Simulation summary

compound  symmetry  system  theory  volume [Å³ per atom]
Cd4S3Se  P3m1  -  PBE  27.1
InScAl$_{2}$N$_{4}$  R3m, No. 160  -  PBEsol  10.1
vanadium disulfide  P-3m1, No. 164  +1.2% biaxial strain in the (0001) plane  r2SCAN+rVV10  17.4
NiPtPdMn  Pmmm, No. 47  -  PET-OMat-S (machine-learned potential)  13.9